1. C15 ZrCo$_{2}$, (001) in-plane biaxial strain of +1.5%: r2SCAN lowest optical phonon at the zone centre (negative if imaginary) 109.4 cm⁻¹